{"compound": "perovskite-phase SrZrO3 with Ta occupying 1 of the Zr sites and N occupying 1 of the O sites in 8 formula units", "system": "lowest-energy configuration found, zero stress, space group P1, pseudocubic axes with a ≤ b ≤ c", "method": "r2SCAN+rVV10", "remark": "not checked against measurements; the cell is polar, so this may be a frozen ferroelectric's response; includes local shifts around the defects", "P_ion (formal charges) [μC/cm2]": 3.8}
{"compound": "rhodium silicide RhSi", "space_group": "Pnma", "system": "vacancy-mediated Fe diffusion, at a Rh lattice site with a paired Rh vacancy, cell axes ordered b < a < c", "method": "optB86b-vdW on r2SCAN geometries", "remark": "not checked against measurements", "solute–vacancy binding energy (positive = attractive) [eV]": 0.09}
{"compound": "beta-Si3N4", "space_group": "P63/m", "system": "Pd substitutional on Si, charge -1, spin 3/2, about Cs symmetry, nucleus: N with 2 Si at 1.66 to 1.67 Å and 1 Pd at 2.01 Å, 2.01 Å from the atom with the most spin, mean of 2 alike", "method": "r2SCAN on HSE06 geometries", "remark": "the ground state is unsure; in a test radical the isotropic part was over 25% off the all-electron value", "a_iso(¹⁴N) [MHz]": 11.7, "¹⁴N anisotropic hyperfine constant b (A∥ = a + 2b) [MHz]": 3.19}
{"compound": "non-crystalline In-Ga oxide of metal composition In:Ga = 1:5", "system": "Ga atom (bonded to 4 O at 1.87 to 1.99 Å), defect-free, melt-quenched sample 3", "method": "LAK on r2SCAN geometries", "remark": "such values missed their lab check; a learned potential made the glass", "nuclear quadrupole coupling constant C_Q of ⁷¹Ga [MHz]": 30.6}
{"compound": "an O vacancy with added S near the interface of amorphous ZrO2 on amorphous Al2O3", "system": "0.1 Å into the amorphous Al2O3 from interface 1", "method": "DFT-r2SCAN", "remark": "one site in one model; a metastable level in HSE06; the defect moves or rebonds away from this site; includes a wider rearrangement of the stack; an unsure charge correction; the same calculation in HSE06 missed its lab check", "thermodynamic charge-state transition energy (+5/+4) measured from the valence band top of amorphous ZrO2 [eV]": 0.49}
{"compound": "Ru", "space_group": "P63/mmc", "system": "Mn-Mn pair (Mn on Ru's site), 96-site supercell", "method": "RPBE on rescaled r2SCAN geometries", "remark": "not checked against measurements; the functionals find different magnetic states; only an order of magnitude, with no vibrational entropy", "log10 of the equilibrium association constant K = [XY]/([X][Y]) in dilute solution at 100 °C (pair and free-solute concentrations per host atom)": 1.6, "log10 of the equilibrium association constant K = [XY]/([X][Y]) in dilute solution at 400 °C (pair and free-solute concentrations per host atom)": 1.4}
{"compound": "reaction Ti(N(CH3)2)4* → Ti(CH3NCH2)(N(CH3)2)3* + H* on Si-terminated C54-TiSi2(111) precovered with 8.8 Cl per nm²", "system": "slab cell with a surface area of 1.82 nm²", "method": "harmonic transition-state theory on RPBE//rev-vdW-DF2", "remark": "the surface itself rearranges; an adsorbed state may be short-lived; only a state on top of the layer, and a chemisorbed one may have been missed; the layer has a lower arrangement that the search missed; the layer rearranges into a higher form than its reference, and a lower one may exist; may include a further rebuilding of the surface; may be too fast, as any rise to the separated fragments isn't counted; the reactant is unbound in this method, so this means little", "decadic logarithm of the forward rate coefficient in s⁻¹ at 200 °C": -25.2, "decadic logarithm of the forward rate coefficient in s⁻¹ at 300 °C": -19.3, "decadic logarithm of the forward rate coefficient in s⁻¹ at 400 °C": -15.1}
{"compound": "otherwise H-covered Si(111)", "system": "band of the antisymmetric Ge-H stretch of GeH3 bonded to Si (4 modes per cell) at the reacting site after the step Ge2H6(g) → GeH3* + GeH3* (at two neighbouring top atoms (bare Si and bare Si)), 1.2 nm² cell", "method": "rev-vdW-DF2", "remark": "the product may have lower forms", "intensity-weighted average harmonic wavenumber [cm-1]": 2066}
{"compound": "bare W(110)", "system": "C atom (bonded to H, 2 C and Ru, and to W of the surface) of intact adsorbed (benzene)(1,3-cyclohexadiene)ruthenium, coverage 0.88 per nm²", "method": "PBEsol ΔSCF on r2SCAN+rVV10 geometries", "remark": "its lab check passed, but had no case like this; partly dissociated, with a bond stretched by over 18%", "C 1s core-level binding energy (CLBE, Fermi-level reference, aligned to one measured peak) [eV]": 284.58}
{"compound": "zinc-blende InP", "system": "antisite In on the P sublattice, charge 0, spin 1, about C3v symmetry, nucleus: P with 4 In at 2.55 to 2.56 Å, 8.37 Å from the atom with the most spin, mean of 6 alike", "method": "DFT-HSE06", "remark": "the isotropic part lacks core polarization", "³¹P principal hyperfine coupling constant (smallest in magnitude) [MHz]": 5.19, "intermediate-magnitude principal value of the ³¹P hyperfine tensor [MHz]": 5.26, "strongest principal phosphorus-31 hyperfine coupling [MHz]": 14.5}
{"compound": "fluorinated monoclinic HfO2(-111) surface at a F coverage of 18.3 nm⁻²", "system": "reaction Hf(OiPr)* + F* + iPrOH(g) → Hf(OiPr)2* + HF(g) at a top Hf atom (originally bonded to 6 F; already out on the surface, 6.3 Å from its lattice site), rebuilt surface, 1.31 nm² simulation cell", "method": "RPBE//r2SCAN+rVV10", "remark": "not checked against measurements; a state may be metastable; includes a rearrangement of the surface; the surface has many rebuilt forms, and lower ones may exist; the surface is metastable, as it has a lower form", "ΔE_rxn for the ligand-uptake step [eV]": 0.52}
{"compound": "a-InGaZnO4 (6.9 OH/nm²)", "system": "band of the O-C stretch of CH bonded to two C and O (mixed with the C-C stretch of CH3 bonded to C; one mode per cell) at the reacting site before the step O-AlMe(OiPr)* + H2O → O-Al(OH)(OiPr)* + CH4 (earlier: AlMe2(OiPr) monomer binds at O-H and loses Me as CH4), 1.2 nm² per periodic cell", "method": "r2SCAN+rVV10", "remark": "such values missed their lab check in r2SCAN+rVV10; one small patch, and a learned potential made the glass", "ω_harm [cm-1]": 957}
{"compound": "zinc-blende InAs", "space_group": "F-43m", "system": "Co substitutional on In, -1 charge state with 3 unpaired e⁻", "method": "DFT-PBEsol", "remark": "its small supercell probably lowers the symmetry; the host's gap nearly or wholly closes in this functional", "radial force constant of the shortest Co–As pair [eV/Å²]": 5.3, "bond-stretching force constant between cobalt and each of its 2nd to 4th closest arsenic atoms [eV/Å²]": 4.9}
{"compound": "Hf0.5Zr0.5O2:N in the monoclinic P21/c phase, N on 3.12% of the anion sublattice, compensating V_O on 1.56% of sites", "system": "on a (001) polar-phase template at -2% epitaxial strain, in its own energetically favored orientation, one Hf16Zr16O61N2 quasirandom configuration", "method": "r2SCAN+rVV10", "mean Bader net atomic charge on hafnium [e]": 2.69, "mean Bader net atomic charge on zirconium [e]": 2.66, "mean Bader net atomic charge on oxygen [e]": -1.35, "mean Bader net atomic charge on nitrogen [e]": -1.73}
{"compound": "non-crystalline In-Ga oxide of metal composition In:Ga = 1:2", "system": "O atom (bonded to 1 In and 2 Ga; 3.48 Å from the defect) at an O vacancy (charge +2; the missing O was bonded to 2 In and 1 Ga; nearest metals In at 1.6 Å, Ga at 2.6 Å, In at 2.6 Å, Ga at 3.1 Å and Ga at 3.6 Å)", "method": "LAK on r2SCAN geometries", "remark": "such values missed their lab check; a learned potential made the glass; includes a lasting rearrangement of the glass", "C_Q (e²qQ/h) of ¹⁷O [MHz]": 4.92}
{"compound": "HCl adsorbed on Si-terminated CoSi2(111) precovered with 9.0 Cl per nm²", "system": "1.12 nm² cell", "method": "rev-vdW-DF2", "remark": "the surface itself rearranges; may include a further rebuilding of the surface", "intramolecular Cl–H bond length of the adsorbed species [angstrom]": 1.29}
{"compound": "Zn on Si's site near the interface of pseudomorphic Si0.75Ge0.25 on Si(001)", "system": "2.0 Å into the Si from interface 1, at a site bonded to 4 Si", "method": "TASK", "remark": "one site in one model; shallow levels aren't counted", "stable charge state at the VBM of Si0.75Ge0.25 [e]": -1, "thermodynamically stable charge state at E_F = E_CBM in Si0.75Ge0.25 [e]": -2}
{"compound": "polar o-phase (Pca21) Hf0.5Zr0.5O2(001) with RuAl(110) top and bottom contacts shorted together", "system": "8 cation planes thick, ordered alloy, CsCl-type RuAl strained to fit the film, abrupt single-domain model, polarization counted from cubic fluorite, with 1/2 O removed and 1/2 F added for each outermost cation at its top interface, at the bottom electrode", "method": "RPBE on r2SCAN+rVV10 geometries", "remark": "the same calculation in r2SCAN+rVV10 missed its lab check; includes any change in the interface's bonding", "n-type SBH difference between polarization states (away from minus toward the electrode) [eV]": -0.03}
{"compound": "Si0.5Ge0.5(100)-(2×1), with one H on each dimer atom", "system": "band of the antisymmetric Si-C stretch of CH3 bonded to Si (mixed with the rock of CH3 bonded to Si; 2 modes per cell) at the reacting site after the step Si-H* + SiMe3(NMe2) → Si-SiMe3* + HNMe2, 1.2 nm² cell", "method": "r2SCAN+rVV10", "remark": "not checked against measurements; one random arrangement of the alloy; the product may have lower forms", "IR intensity per cell with the field normal to the surface [km/mol]": 0.4}
{"compound": "α-cristobalite SiO2(101) with 4.9 single silanols per nm²", "system": "reaction Al-O-H* + Zr(NMe2)4 → Al-O-Zr(NMe2)3* + HNMe2 (next cycle's ligand exchange; following O-H* + AlMe3 → O-AlMe2* + CH4 and then O-AlMe2* + H2O → O-AlMe(OH)* + CH4 and then O-AlMe(OH)* + H2O → O-Al(OH)2* + CH4; the grafted Al is bonded to one O and one OH of the surface), 1.63 nm² cell", "method": "HSE06-D3(BJ)//r2SCAN+rVV10", "remark": "not checked against measurements; other bonds change too; the starting surface has a lower form", "E(separated products) − E(separated reactants) [eV]": -1.25, "energy of reaction with all products still adsorbed, relative to the isolated reactants [eV]": -3.02, "energy cost of releasing the product molecule from the surface into the gas phase [eV]": 1.77}
{"compound": "amorphous multicomponent oxide with In, Ga and Zn cations in a mole ratio of 2:3:1", "system": "O atom (neighbours In at 2.06 Å (which has 6 O), In at 2.09 Å (4 O), In at 2.12 Å (6 O); 3.33 Å from the defect) at an O vacancy with one H 4.0 Å away (charge 0; as H on metal; the missing O was bonded to 2 In and 2 Ga; the metals nearest to the vacant site are In at 1.7 Å, Zn at 1.8 Å, Ga at 2.2 Å, Ga at 3.2 Å and Ga at 3.6 Å)", "method": "HSE06 on r2SCAN geometries", "remark": "a learned potential made the glass; it may ionize in a larger cell; this form is never the stable one in HSE06", "s-projected atomic spin population (PAW sphere) [electrons]": 0.007, "p contribution to the atom's net spin in its projector augmented-wave (PAW) sphere [electrons]": 0.052}
{"compound": "missing O atom near the interface of noncrystalline SiO2 with the β-Ga2O3(010) surface", "system": "2.4 Å into the β-Ga2O3 layer from interface 1, site with 4 gallium neighbours", "method": "HISS", "remark": "one site in one model; the same calculation in HSE06 missed its lab check", "ε(+2/0) above the β-Ga2O3 valence band maximum [eV]": 4.04}
{"compound": "Si–O bond cleavage by HF in the low-k organosilicate cluster model Si(CH3)(OH)2-OSiH3 in aqueous solution", "system": "microsolvated by 4 extra waters, 1 mol/L etchant, associative route", "method": "ωB97M-V/SMD//B3LYP-D4", "remark": "this method missed its lab check", "electronic energy of the product complex relative to the isolated reactants [kJ mol⁻¹]": -57.5}
{"compound": "gas-phase ligand exchange NiCl2 + Si(CH3)3(N(CH3)2) → Ni(N(CH3)2)Cl + SiCl(CH3)3", "method": "ωB97X-D3(BJ)", "ΔS‡(298 K, 1 bar) from separated reactants on the triplet surface [J/(mol K)]": -184.5, "ΔE_ZPE (triplet TS minus separated reactants) [kJ mol⁻¹]": 6.0}
{"compound": "reaction MoO2(acac)2(g) + 2 Si2H6(g) → Mo(s) + 2 CH3C(O)CHCCH2(g) + 4 SiO(g) + 7 H2(g)", "system": "acac: acetylacetonate", "method": "ωB97M-V with measured sublimation enthalpies", "remark": "this method missed its lab check", "reaction enthalpy ΔH at T = 298 K [eV]": 7.23}
{"compound": "non-crystalline In-Ga oxide of metal composition In:Ga = 2:1", "system": "H atom (neighbours In at 1.84 Å (which has 5 O), In at 1.98 Å (5 O); nearest O at 2.40 and 2.63 Å) at interstitial H (charge -1; as H on metal; nearest metals In at 1.8 Å, In at 2.0 Å, Ga at 2.7 Å, In at 3.5 Å and In at 3.6 Å)", "method": "LAK on r2SCAN geometries", "remark": "such values missed their lab check, which had only other elements; a learned potential made the glass; usually not the lowest form at this charge; includes a lasting rearrangement of the glass", "²H quadrupolar coupling constant (C_Q) [MHz]": 0.043, "EFG asymmetry parameter η": 0.55}
{"compound": "tantalum nitride TaN", "space_group": "P-62m", "system": "Rh substitutional on N, element-rich limits at μ_i = μ_i(pure element) or where a vacancy formation energy reaches zero, other compounds neglected", "method": "RPBE on r2SCAN geometries", "remark": "not checked against measurements; may not be converged with the cell's size", "Rh impurity formation energy in the Ta-rich limit, referenced to bulk Rh [eV]": 4.62, "Rh impurity formation energy in the N-rich limit, referenced to bulk Rh [eV]": 6.59}
{"compound": "amorphous Ga-Zn oxide (Ga:Zn = 5:1)", "system": "Ga atom (bonded to 4 O; 2.53 Å from the defect) at interstitial H (charge +1; as a hydroxyl; nearest metals Ga at 2.5 Å, Ga at 2.6 Å, Ga at 2.6 Å, Ga at 2.7 Å and Ga at 3.3 Å)", "method": "DFT-r2SCAN", "remark": "not checked against measurements; a learned potential made the glass; includes a lasting rearrangement of the glass; without the cell's charged background, about 0.2 eV higher per unit of positive charge; with the core hole its sign may differ", "initial-state chemical shift of the Ga 1s binding energy from its mean in the defect-free film [eV]": 0.26, "Ga 1s binding energy shift in the initial-state approximation, relative to the same atom without the defect [eV]": 0.45}
{"compound": "Zr", "space_group": "P63/mmc", "system": "solute Y atoms", "method": "RPBE on r2SCAN geometries", "remark": "the same calculation in r2SCAN missed its lab check on differences between solutes", "activation energy for vacancy-mediated diffusion at equilibrium, referenced to the most stable site [eV]": 2.59}
{"compound": "hydroxylated monoclinic HfO2 (-111) with terminal and bridging OH densities of 2.3 and 2.3 nm⁻² respectively", "system": "reaction O-H* + SiBr4 → O-SiBr3* + HBr (first ligand exchange), A_cell = 1.31 nm²", "method": "HSE06-D3(BJ)//r2SCAN+rVV10", "remark": "not checked against measurements; other bonds change too", "E(separated products) − E(separated reactants) [eV]": -1.10, "energy cost of releasing the product molecule from the surface into the gas phase [eV]": 0.02}
{"compound": "bixbyite In2O3", "space_group": "Ia-3", "system": "vacancy of In next to a vacancy of O, on the In site with 6 O neighbours at a mean 2.19 Å, net spin 1 μB at charge 0 and 0 μB at charge -1", "method": "HISS", "remark": "one charge is never the lowest (negative U); the host also self-traps holes; such values missed their lab check", "emission linewidth at 0 K for hole capture by the -1 charge state [eV]": 0.49}
{"compound": "bare Ir(100)", "system": "recoil ejection of Ir from the surface, kick along the outward normal to the Ir atom, which has 8 Ir-Ir bonds to the surface and is outermost, 1.18 nm² cell at 0 K", "method": "DFT-r2SCAN", "remark": "this method missed its lab check on differences between elements' cohesive energies", "unrelaxed removal energy of neutral Ir (all atoms fixed) [eV]": 7.97}